| Compound | Symmetry | Case | Functional | Result | measured |
|---|---|---|---|---|---|
| KBaAs | P-62m | - | SevenNet-0 (machine-learned potential) | elastic constant C44 8.90 GPa; Poisson's ratio (Hill average) 0.323; longitudinal speed of sound in a polycrystal 3.061 km/s; transverse speed of sound in a polycrystal 1.567 km/s; elastic Debye temperature 157.5 K | - |
| NaCrS2 (sodium thiochromite) | P-3m1 | - | DFT (PBEsol) | elastic constant C44 30.65 GPa; largest spin moment on one atom 2.802 μB; Poisson's ratio (Hill average) 0.254; longitudinal speed of sound in a polycrystal 5.933 km/s; transverse speed of sound in a polycrystal 3.406 km/s; elastic Debye temperature 434.0 K | NaCrS2 (R-3m): ordered moment 2.48 μB (for Cr, powder neutron diffraction) |
| CoNi3Se4 | P-43m | - | DFT-LDA | elastic constant C44 21.23 GPa; largest spin moment on one atom 0.795 μB; magnetocrystalline anisotropy (positive for an easy axis) 0.000 meV/atom; magnetocrystalline anisotropy per volume (positive for an easy axis) 0.000 MJ/m³; orbital moment of the most magnetic element 0.031 μB; Poisson's ratio (Hill average) 0.312 | - |
| TlAuSe | P4/nmm | - | r2SCAN+rVV10 | elastic constant C44 5.43 GPa; Poisson's ratio (Hill average) 0.404 | - |
| CoNi2Ga3 | P4/mmm | - | SevenNet-0 (machine-learned potential) | elastic constant C44 61.02 GPa; Poisson's ratio (Hill average) 0.411; longitudinal speed of sound in a polycrystal 4.752 km/s; transverse speed of sound in a polycrystal 1.843 km/s; elastic Debye temperature 270.3 K | - |
| Mn4Ga2GeC | P-3m1 | - | SevenNet-l3i5 (machine-learned potential) | elastic constant C44 67.86 GPa; Poisson's ratio (Hill average) 0.299; longitudinal speed of sound in a polycrystal 4.449 km/s; transverse speed of sound in a polycrystal 2.381 km/s; elastic Debye temperature 341.1 K | - |
| PbMnWO6 | P312 | on the lattice of BaMnWO6 | DFT (PBEsol) | elastic constant C44 22.37 GPa; largest spin moment on one atom 2.712 μB; Poisson's ratio (Hill average) 0.297; longitudinal speed of sound in a polycrystal 4.240 km/s; transverse speed of sound in a polycrystal 2.277 km/s; elastic Debye temperature 312.5 K | - |
| LaPtAsO | P4/nmm | - | MACE-MPA-0 (machine-learned potential) | elastic constant C44 33.15 GPa; Poisson's ratio (Hill average) 0.345; longitudinal speed of sound in a polycrystal 3.621 km/s; transverse speed of sound in a polycrystal 1.763 km/s; elastic Debye temperature 224.3 K | - |